Crystal	Symmetry	System	Method	Result	measured
GeSi15	#38	+0.5% biaxial strain in the (010) plane	GFN1-xTB (tight binding)	hole effective mass (harmonic mean over directions) 0.304 m_0; total energy per atom referenced to zero strain 0.564 meV atom⁻¹; avg. in-plane stress (+ = tension) 0.821 GPa	-
W3VNb2	#65	-	GGA-PBEsol	average volume per atom 16 Å^3/atom	-
InYN2	#11	-1.5% biaxial strain in the (010) plane	SevenNet-0+D3(BJ) (machine-learned potential)	average volume per atom 13 Å^3/atom	-
WEu3C7	#63	-	PBE+U	net magnetization 2.0 μ_B/atom	-
GeBiSbTe4	#12	+1% biaxial strain in the (001) plane	GGA-PBE	cell parameter a 27.17 angstrom; unit cell dimension b 4.388 angstrom; unit-cell edge length c 7.480 angstrom; density ρ 6.830 g/cc; mean nearest-neighbour distance 2.989 angstrom; shortest center-to-vertex distance in the Bi coordination polyhedron 3.099 angstrom	-
TaP	Fm-3m	-	PET-OMat-S (machine-learned potential)	Voigt–Reuss–Hill shear modulus 72.93 GPa; modulus of elasticity (Hill average) 192.8 GPa; relative energy E_rel vs. the WC-type polymorph 514.0 meV atom⁻¹; isotropic Poisson ratio (VRH) 0.322; aggregate compressional wave velocity VP 5.049 km/s; transverse acoustic velocity vT in polycrystalline form 2.589 km/s	-
VHfSiGe	#25	+3.6% biaxial strain in the (001) plane	GGA-PBEsol	first-shell Hf bond distance (max.) 3.068 angstrom; εzz (z normal to the (001) plane) -3.482 %	-
PtFe2Ru	#123	-	LDA	DOS within ~0.4 eV of EF 1.141 states/eV per atom; largest local magnetic moment (spin contribution) 2.403 Bohr magnetons	-
orthorhombic nickel monogermanide	#62	+3% biaxial strain in the (001) plane	r²SCAN	theoretical band gap 0.0 eV	-
ReWS4	#187	-	PBE+D3(BJ)	average volume per atom 17 Å^3/atom	-
TlZn2Mn3	#123	-	GGA-PBE	DOS within ~0.2 eV of EF 0.679 states/eV per atom; DOS spin polarization near EF -41.26 %; largest local magnetic moment (spin contribution) 3.503 Bohr magnetons	-
NiCuSrAs2	#119	+3% uniaxial strain along [100]	GGA-PBE	DOS at the Fermi level 0.335 states/eV per atom	-
TiW3S4Se4	#187	-	PBE+D3(BJ)	E_f -0.8 eV per atom	-
SnGe	#119	+1.2% uniaxial strain along [110]	GGA-PBE	cell parameter a 5.561 angstrom; unit-cell edge length c 3.092 angstrom; density ρ 6.647 g/cc; mean nearest-neighbour distance 2.886 angstrom; shortest center-to-vertex distance in the Sn coordination polyhedron 2.886 angstrom; first-shell Sn bond distance (max.) 3.092 angstrom	-
Tl5Te3	#140	-2% biaxial strain in the (100) plane	GGA-PBEsol	unit-cell edge length c 12.45 angstrom; density ρ 9.740 g/cc; mean nearest-neighbour distance 3.133 angstrom; shortest center-to-vertex distance in the Tl coordination polyhedron 3.113 angstrom; first-shell Tl bond distance (max.) 3.986 angstrom; εzz (z normal to the (100) plane) 1.699 %	unstrained Tl5Te3 (Cr5B3 type, I4/mcm): density 9.29 g/cm³ (X-ray density, X-ray diffraction); unstrained Tl5Te3 (tetragonal, I4/mcm): a = 8.92, c = 12.61 Å
HfWS3Te	#156	-	rev-vdW-DF2	average volume per atom 21 Å^3/atom	-
cubic perovskite caesium cadmium fluoride	#221	-1% biaxial strain in the (001) plane	GGA-PBEsol	average electron effective mass 0.39 m_0	-
BaPbSn2O6	P4/mmm	+3.6% shear strain between [110] and [001]	B3LYP	theoretical min. direct gap 3.909 eV	-
ZnGeN2 (zinc germanium dinitride)	#160	+2.25% shear strain between [11-20] and [1-100]	GGA-PBE	total energy per atom referenced to zero strain 1.438 meV atom⁻¹; shear stress τ 1.763 GPa	-
Ti5C2N3	#139	+0.5% biaxial strain in the (110) plane	revTPSS	DOS within ~0.2 eV of EF 0.331 states/eV per atom	-
Ga5PAs4	#119	-	MACE-MPA-0 (machine-learned potential)	E_f -0.4 eV per atom	-
Co6MoAl	#187	-	SevenNet-l3i5 (machine-learned potential)	average volume per atom 11 Å^3/atom	-
NiPtFeMn	#99	-2.4% biaxial strain in the (110) plane, other dimensions held	GGA-PBEsol	DOS within ~0.2 eV of EF 0.891 states/eV per atom; ⟨vF⟩ 3.092 10⁵ m/s; DOS spin polarization near EF -21.47 %; largest local magnetic moment (spin contribution) 3.284 Bohr magnetons; avg. in-plane stress (+ = tension) -11.97 GPa	-
Fe2Co3Ni3	P4mm	-	EAM (force field)	Voigt–Reuss–Hill shear modulus 60.32 GPa; modulus of elasticity (Hill average) 160.7 GPa; elastic constant C11 193.4 GPa; elastic constant C12 143.4 GPa; elastic constant C13 143.1 GPa; elastic constant C33 192.6 GPa	-